DFT results

NpFe2Si2 (space group I4/mmm) | GGA-PBEsol | magnetic moment: 0.5 μB/atom
Ru2IrCo3Ni2 (space group Pmmm, orthorhombic), (001) plane strained biaxially by -1.5% | OFR2 | magnetic moment: 0.8 μB/atom
SrCu3Ge4O12 (space group Im-3, cubic), (001) plane strained biaxially by +1% | GGA-PBEsol | magnetic moment: 0.1 μB/atom
Co2Ni2GeSi (space group P4mm), on the lattice of Pt2Ni2GeSi | GGA-PBEsol | magnetic moment: 0.2 μB/atom
MnCu2SeO6 (space group R3, rhombohedral), same cell size and shape as MnCu2TeO6 | AM05 | magnetic moment: 0.1 μB/atom
rutile NiF2 | HSE06 | magnetic moment: 0.0 μB/atom
MnCo2Tl3 (space group P4/mmm, tetragonal) | HISS | magnetic moment: 1.5 μB/atom
hcp Co (space group P63/mmc) | LDA | magnetic moment: 1.6 μB/atom; vs lab value: saturation moment per atom 1.716 μB (saturation value at 0 K)
MgFeRh4Al2 (space group P4/mmm) | LDA | magnetic moment: 0.5 μB/atom
Ba6Ni5O15 (space group R32) | HSEsol | magnetic moment: 0.1 μB/atom
Ni5Si (space group Pmmn), spins alternating (100) planes | MS-PBEl | magnetic moment: 0.0 μB/atom
TaRuCoAl (space group Pmmm, orthorhombic) | HSEsol | magnetic moment: 0.3 μB/atom
MnSiN2 (space group P63/mmc, hexagonal), same cell size and shape as MnCN2 | MS2 | magnetic moment: 0.8 μB/atom
BaKNiF6 (space group P312, trigonal) | HSE06 | magnetic moment: 0.1 μB/atom
MnFe2PtNi2 (space group P4mm), +2% biaxial strain in the (001) plane, other dimensions held | r²SCAN (remark: doubtful) | magnetic moment: 0.0 μB/atom
Cr2PdTe6 (space group P-31m), at 8 GPa | r²SCAN | magnetic moment: 0.6 μB/atom